Simulation summary

compound	space group	method	remark	result
orthorhombic YCoO3	-	r2SCAN	with a line 95% as strong at 422 cm⁻¹	ν of the most intense IR absorption 582 cm-1
BaMnF4	Cmc2_1, orthorhombic	r²SCAN+U	-	ν of the most intense IR absorption 199 cm-1; integrated molar absorption coefficient of the strongest IR line 328 km/mol per formula unit; volume-normalized sum of all IR mode intensities 14.76 km/mol per Å³; fraction of the total IR intensity in the strongest line 23 %; highest zone-centre vibrational wavenumber excluding the longitudinal-optical (LO) shift 447 cm-1
MnSnF4	P-1	r²SCAN+U	-	ν of the most intense IR absorption 380 cm-1; integrated molar absorption coefficient of the strongest IR line 309 km/mol per formula unit; volume-normalized sum of all IR mode intensities 22.19 km/mol per Å³; fraction of the total IR intensity in the strongest line 16 %; highest zone-centre vibrational wavenumber excluding the longitudinal-optical (LO) shift 452 cm-1
Ni2FeSbO6	R3	r2SCAN	-	ν of the most intense IR absorption 419 cm-1; integrated molar absorption coefficient of the strongest IR line 1394 km/mol per formula unit; volume-normalized sum of all IR mode intensities 70.09 km/mol per Å³; fraction of the total IR intensity in the strongest line 19 %; highest zone-centre vibrational wavenumber excluding the longitudinal-optical (LO) shift 682 cm-1